Q: What does ωB97M-V//r2SCAN+rVV10 give for ethanol adsorbed on amorphous SiO2 with a methylated surface, used as a model of SiOCH, having 2.8 Si-CH3 and 1.4 OH per square nanometer (in-plane cell area 1.45 nm²) (remark: not checked against measurements; one patch of a glass that a learned potential made; the slab may have a lower form)?
A: The adsorption energy of the intact molecule, negative when bound is -0.77 eV.

Q: What does optB88-vdW//r2SCAN+rVV10 give for isopropoxodimethylaluminium adsorbed on a full inhibitor layer of aniline (bound by aniline → C6H6N* + ½ H2; 2.0 per nm²) on bare W(110) (1.48 nm² cell) (remark: not checked against measurements)?
A: The adsorption energy of the intact molecule, negative when bound is -1.46 eV.